Computed values

According to r²SCAN, orthorhombic Ag1 Ba1 Ge1 (space group No. 44) has a n(Ge 4p) per atom summed over filled states of 3.6 and an occupied Ge 4p band centre relative to EF of -2.32 eV.